Simulation summary

Task: estimate the HSE06 result for LiGaSi2N4 [I-4].
Answer: calculated bandgap 4.57 eV

Task: estimate the HSE06 result for iridium disulphide [Pnma].
Answer: calculated bandgap 1.12 eV
When it is measured, the optical gap is 0.9 eV (298 K).